First-principles data

| Compound | System | Theory | Remark | Ground-state QTAIM charge of W [e] | W Bader charge (core-hole state, incl. hole charge) [e] |
|---|---|---|---|---|---|
| clean W(110) | surface W atom (bonded to 10 W, and to C and Zn of the adsorbate; 0.2 Å above the adsorbate-free surface's top heavy atom) beside intact adsorbed ZnEt2, areal coverage of 0.88 per square nanometer | r²SCAN on r²SCAN+rVV10 geometries | at best metastable, as a reacted form is lower | 0.25 | -0.36 |